Simulation summary

DFT-r2SCAN run on titanium tantalum silicide TiTa₂Si₆ in C222 finished: electron-phonon coupling constant λ = 0.251, electron mean free path (EMFP) at 300 K = 18.55 nm